Computed values

Ir(111)-(2×2)-O (θ = 1/4, fcc sites), surface Ir atom (bonded to 9 Ir, and to O of the adsorbate; 1.2 Å below the adsorbate-free surface's top heavy atom) beside intact adsorbed O3, θ = 0.98 nm⁻²; r2SCAN on r2SCAN+rVV10 geometries (remark: at best metastable, as a reacted form is lower); initial-state Bader charge of Ir (no core hole) 0.24 e; net Bader charge of the core-ionized iridium atom, core-hole charge included 0.06 e